With rev-vdW-DF2//r2SCAN+rVV10, we obtain for the reaction [C6H5N]H* + Hf(NMe2)4 → [C6H5N]Hf(NMe2)3* + HNMe2 (Hf(NMe2)4 = tetrakis(dimethylamido)hafnium) at a full inhibitor layer of aniline (bound by aniline + OH* → C6H6N* + H2O; 2.7 per nm²), less one molecule per cell, on a-MoO3 surface (4.1 OH nm⁻²) representing the native oxide of molybdenum (1.46 nm² cell) (remark: not checked against measurements; a higher saddle may lie on the way; a structure isn't fully relaxed; from a constrained structure, not a true saddle; its electronic state is in doubt; one patch of a glass that a learned potential made) an E_TS − E(separated reactants) of -0.35 eV and an energy barrier with respect to the adsorbed state of 1.13 eV.